Compound & Symmetry & System & Theory & Remark & Result \\
\hline
beta-Si3N4 & P6_3/m & antimony atom occupying a silicon lattice site, site fraction 1/12 & PBEsol & doubtful & total magnetic moment per cell 0.500 μ_B; largest on-site spin moment 0.072 μ_B \\
ZnCdMgO3 & P-3m1 & gallium atom occupying a cadmium lattice site, 25% Ga doping & LDA & doubtful & total magnetic moment per cell 0.184 μ_B; largest on-site spin moment 0.038 μ_B \\
francisite (BiCu3Se2O8Cl) & - & neutral copper-on-selenium antisite defect, calculated in a cell of 30 atoms & SCAN & - & total magnetic moment per cell 5 μ_B; largest on-site spin moment 0.664 μ_B \\
AlB5As6 & Pm & neutral As vacancy (site 4 of 6), 24-atom cell & HSEsol & doubtful & total magnetic moment per cell 0.000 μ_B; largest on-site spin moment 0.000 μ_B \\
ZnMg3F8 & Pmmm & silver atom occupying a magnesium lattice site (site 3 of 3), site fraction 1/9 & PBEsol & - & total magnetic moment per cell 0.999 μ_B; largest on-site spin moment 0.577 μ_B \\
Sn3HfO8 & Pmmm & phosphorus atom occupying an oxygen lattice site (site 3 of 4), site fraction 1/16 & PBE & - & total magnetic moment per cell 0.999 μ_B; largest on-site spin moment 0.320 μ_B \\
Cu2AuI3 & P3m1 & neutral vacant copper site (site 2 of 4), calculated in a cell of 36 atoms & PBE+D3(BJ) & doubtful & total magnetic moment per cell 0.281 μ_B; largest on-site spin moment 0.048 μ_B \\
AlInPAs & P3m1 & neutral vacant indium site, calculated in a cell of 36 atoms & HSE06+D3(BJ) & doubtful & total magnetic moment per cell 1 μ_B \\
BiKS2 & R-3m & antimony atom occupying a sulfur lattice site, site fraction 1/14 & PBE & doubtful: the moment doesn't fit the electron count, so bands are partly filled on this k-mesh & total magnetic moment per cell 0.500 μ_B; largest on-site spin moment 0.079 μ_B \\
ZnMgO2 & R-3m & neutral interstitial fluorine atom, calculated in a cell of 28 atoms & PBEsol & - & total magnetic moment per cell 1 μ_B; largest on-site spin moment 0.393 μ_B \\
wurtzite LiBr & - & neutral vacant lithium site, calculated in a cell of 36 atoms & r2SCAN & doubtful & total magnetic moment per cell 0.999 μ_B \\
MoWSe2Te2 & P3m1 & neutral tungsten self-interstitial, +2.25% biaxial strain in the (0001) plane, 24-atom supercell & LDA & doubtful & total magnetic moment per cell 0.025 μ_B; largest on-site spin moment 0.013 μ_B \\
cubic perovskite ZnKF3 & - & neutral vacant zinc site, calculated in a cell of 35 atoms & PBEsol & doubtful & total magnetic moment per cell 0.445 μ_B; largest on-site spin moment 0.023 μ_B \\
Hf2TiVO8 & P2/m & neutral V-on-Hf antisite, 24-atom cell & RPBE & - & total magnetic moment per cell 3 μ_B; largest on-site spin moment 1.029 μ_B \\
WSrO4 & I4_1/amd & vanadium atom occupying a tungsten lattice site, 25% V doping & PBEsol+U & - & total magnetic moment per cell 1 μ_B; largest on-site spin moment 0.258 μ_B \\
Sn2GeSiO8 & Cmm2 & niobium atom occupying a tin lattice site (site 2 of 2), site fraction 1/8 & PBEsol & - & total magnetic moment per cell 0.926 μ_B \\
AuBr & - & tellurium atom occupying a bromine lattice site in a sheet, 25% Te doping & PBEsol & doubtful: the cells may differ in a second way, such as a distortion that only some of them made, so their differences needn't come from the stated change & total magnetic moment per cell 0.118 μ_B; largest on-site spin moment 0.027 μ_B \\
beta-Ge3N4 & P6_3/m & neutral nitrogen self-interstitial, calculated in a cell of 28 atoms & PBEsol & - & total magnetic moment per cell 1 μ_B; largest on-site spin moment 0.212 μ_B \\
GaBP2 & R3m & neutral vacant boron site, +1.6% biaxial strain in the (0001) plane (cubic {111}), 28-atom supercell & LDA & doubtful & total magnetic moment per cell 0.000 μ_B; largest on-site spin moment 0.000 μ_B \\
HgZn2S2Se & P3m1 & Au substituting for Hg (next to 1 S and 3 Se), 1 in 6 & r2SCAN & doubtful: the moment doesn't fit the electron count, so bands are partly filled on this k-mesh & total magnetic moment per cell 0.556 μ_B; largest on-site spin moment 0.075 μ_B \\
PbSb2O6-type SrSb2O6 & - & neutral vacant antimony site, calculated in a cell of 27 atoms & PBE & - & total magnetic moment per cell 5 μ_B; largest on-site spin moment 0.627 μ_B \\
Al2Ga3ScN6 & Cm & carbon atom occupying a nitrogen lattice site (next to 2 Ga and 2 Sc), 5.56% C doping & PBEsol & - & total magnetic moment per cell 1 μ_B; largest on-site spin moment 0.415 μ_B \\
ScAlO3 & R-3 & neutral Sc vacancy, 40-atom cell & WC & - & total magnetic moment per cell 3 μ_B; largest on-site spin moment 0.359 μ_B \\
BiSb3SeTe5 & Cm & neutral vacant antimony site (site 3 of 3), calculated in a cell of 30 atoms & vdW-DF-C09 & doubtful & total magnetic moment per cell 0.000 μ_B; largest on-site spin moment 0.000 μ_B \\